Calculated properties

When the O atom (of those within 4 Å) whose 1s level changes most at an O vacancy holding one H (charge -1; with two electrons trapped on metals) in amorphous Ga-Zn oxide (Ga:Zn = 2:1) is calculated with HSE06 ΔSCF on r2SCAN geometries (remark: not checked against measurements; a learned potential made the glass; some sites may ionize in a larger cell; some sites include a lasting rearrangement of the glass), the 1-sigma scatter of the oxygen 1s core-electron binding energy shift (ΔCEBE) across 26 sites is 0.42 eV.

When the O atom (of those within 4 Å) whose 1s level changes most at an O vacancy holding one H (charge -1; with two electrons trapped on metals) in amorphous oxide of Ga and Zn in the atomic ratio 5:1 is calculated with HSE06 ΔSCF on r2SCAN geometries (remark: not checked against measurements; a learned potential made the glass; some sites include a lasting rearrangement of the glass), the 1-sigma scatter of the oxygen 1s core-electron binding energy shift (ΔCEBE) across 27 sites is 0.49 eV.

When the O atom (of those within 4 Å) whose 1s level changes most at interstitial H (charge -1) in amorphous In-Ga-Zn oxide (In:Ga:Zn = 1:3:2) is calculated with LAK ΔSCF on r2SCAN geometries (remark: not checked against measurements; a learned potential made the glass; some sites aren't minima in HSE06; some sites include a lasting rearrangement of the glass; most sites probably have a lower form), the 1-sigma scatter of the oxygen 1s core-electron binding energy shift (ΔCEBE) across 31 sites is 0.44 eV.

When the O atom (of those within 4 Å) whose 1s level changes most at an O vacancy holding one H (charge -1; with two electrons trapped on metals) in amorphous In-Ga-Zn-O (In:Ga:Zn = 2:1:3) is calculated with LAK ΔSCF on r2SCAN geometries (remark: not checked against measurements; a learned potential made the glass; most sites may ionize in a larger cell; some sites aren't minima in HSE06; some sites include a lasting rearrangement of the glass; most sites are probably less stable than at charge +1), the 1-sigma scatter of the oxygen 1s core-electron binding energy shift (ΔCEBE) across 25 sites is 0.43 eV.

When the O atom (of those within 4 Å) whose 1s level changes most at an O vacancy holding one H (charge -1; with two electrons trapped on metals) in amorphous In-Ga-Zn oxide (In:Ga:Zn = 5:1:3) is calculated with HSE06 ΔSCF on r2SCAN geometries (remark: not checked against measurements; a learned potential made the glass; most sites may ionize in a larger cell; most sites are probably less stable than at charge +1), the 1-sigma scatter of the oxygen 1s core-electron binding energy shift (ΔCEBE) across 18 sites is 0.42 eV.

We ran r2SCAN ΔSCF on the O atom (of those within 4 Å) whose 1s level changes most at interstitial H (charge -1) in amorphous oxide of Ga and Zn in the atomic ratio 1:1 (remark: not checked against measurements; a learned potential made the glass; some sites aren't minima in HSE06; some sites include a lasting rearrangement of the glass; most sites probably have a lower form) and found that its 1-sigma scatter of the oxygen 1s core-electron binding energy shift (ΔCEBE) across 34 sites is 0.43 eV.

When a hydroxyl's O at an O vacancy holding two H (charge +2) in amorphous In-Ga-Zn-O (In:Ga:Zn = 5:1:6) is calculated with LAK ΔSCF on r2SCAN geometries (remark: a learned potential made the glass; some sites include a lasting rearrangement of the glass), the 1-sigma scatter of the oxygen 1s core-electron binding energy shift (ΔCEBE) across 7 sites is 0.31 eV.

We ran HSE06 ΔSCF on r2SCAN geometries on a hydroxyl's O at interstitial H (charge +1) in amorphous-phase Ga2O3 (remark: a learned potential made the glass; some sites include a lasting rearrangement of the glass) and found that its 1-sigma scatter of the oxygen 1s core-electron binding energy shift (ΔCEBE) across 31 sites is 0.35 eV.

When a hydroxyl's O at interstitial H (charge -1; with two electrons trapped on metals) in amorphous In-Ga-Zn-O (In:Ga:Zn = 1:2:1) is calculated with HSE06 ΔSCF on r2SCAN geometries (remark: a learned potential made the glass; some sites may ionize in a larger cell; most sites include a lasting rearrangement of the glass; most sites are probably less stable than at charge +1), the 1-sigma scatter of the oxygen 1s core-electron binding energy shift (ΔCEBE) across 33 sites is 0.61 eV.

When a hydroxyl's O at an O vacancy holding two H (charge +2) in amorphous In-Ga-Zn-O (In:Ga:Zn = 1:3:6) is calculated with LAK ΔSCF on r2SCAN geometries (remark: a learned potential made the glass; some sites aren't minima in HSE06; some sites include a lasting rearrangement of the glass), the 1-sigma scatter of the oxygen 1s core-electron binding energy shift (ΔCEBE) across 8 sites is 0.42 eV.

We ran r2SCAN ΔSCF on the O atom (of those within 4 Å) whose 1s level changes most at an O vacancy holding one H (charge -1; with two electrons trapped on metals) in amorphous oxide of In and Ga in the atomic ratio 1:2 (remark: not checked against measurements; a learned potential made the glass; some sites may ionize in a larger cell; some sites aren't minima in HSE06; some sites include a lasting rearrangement of the glass; most sites are probably less stable than at charge +1) and found that its 1-sigma scatter of the oxygen 1s core-electron binding energy shift (ΔCEBE) across 25 sites is 0.57 eV.

When the O atom (of those within 4 Å) whose 1s level changes most at interstitial H (charge -1) in amorphous In-Ga-Zn-O (In:Ga:Zn = 3:1:2) is calculated with LAK ΔSCF on r2SCAN geometries (remark: not checked against measurements; a learned potential made the glass; some sites aren't minima in HSE06; some sites include a lasting rearrangement of the glass; most sites probably have a lower form), the 1-sigma scatter of the oxygen 1s core-electron binding energy shift (ΔCEBE) across 28 sites is 0.34 eV.